Computed values

| formula | symmetry | case | method | result |
|---|---|---|---|---|
| SrHgPBr | Pmm2 | Si substituting for P, 1 in 8 | DFT-PBE | lattice parameter along the a axis 4.609 Å; b lattice parameter 6.085 Å; cell length c 4.479 Å; avg. dopant–NN distance (2 neighbors) 2.376 Å; relative change in mean atomic volume -1.669 % |
| TiNbB4 | P6/mmm, No. 191 | phosphorus on the boron site, 1 out of 16 | DFT-PBEsol | lattice parameter along the a axis 3.095 Å; cell length c 6.522 Å; avg. dopant–NN distance (3 neighbors) 1.900 Å; relative change in mean atomic volume 3.387 % |
| GaAl2As3 | P3m1, No. 156 | - | DFT-r2SCAN | lattice parameter along the a axis 4.012 Å; cell length c 9.824 Å |
| PtCuAl4 | I422, No. 97 | indium on the aluminum site, 1 out of 16 | DFT (LDA) | lattice parameter along the a axis 6.085 Å; cell length c 4.933 Å; avg. dopant–NN distance (15 neighbors) 3.014 Å; relative change in mean atomic volume 1.658 % |
| CSi5 | C2/m, No. 12 | boron on the silicon site (site 1 of 3), 10% B substitution | DFT-PBE | lattice parameter along the a axis 6.105 Å; b lattice parameter 10.68 Å; cell length c 6.104 Å; mean dopant–nearest-neighbour distance 1.740 Å; relative change in mean atomic volume -8.090 % |
| TaWMo2S8 | Pmm2, No. 25 | - | PBE+D3(BJ) | lattice parameter along the a axis 3.191 Å; b lattice parameter 11.96 Å; cell length c 5.535 Å |
| CrCS | Pmn21, No. 31 | - | DFT-PBEsol | lattice parameter along the a axis 2.889 Å; b lattice parameter 5.222 Å; cell length c 4.273 Å |
| Sn2S2SeTe | P3m1, No. 156 | iodine on the tellurium site, (0001) biaxial strain ε∥ = +1% (ordered-cell indexing), 1 of 4 sublattice sites | PBE+D3(BJ) | lattice parameter along the a axis 3.837 Å; cell length c 12.03 Å; avg. dopant–NN distance (3 neighbors) 3.090 Å; relative change in mean atomic volume 0.809 % |
| MgZnTe2 | P3m1 | - | DFT-PBEsol | lattice parameter along the a axis 4.400 Å; cell length c 7.302 Å |
| CaTaFe4 | F-43m, No. 216 | - | DFT-PBEsol | lattice parameter along the a axis 6.886 Å |
| PdSeS | Pca21 | - | DFT-PBEsol | lattice parameter along the a axis 5.599 Å; cell length c 5.699 Å |
| beta-NaFeO2-type magnesium silicon nitride | - | antimony on the silicon site, 12.5% Sb substitution | DFT-r2SCAN | lattice parameter along the a axis 5.406 Å; b lattice parameter 6.451 Å; cell length c 5.051 Å; avg. dopant–NN distance (4 neighbors) 2.063 Å; relative change in mean atomic volume 4.068 % |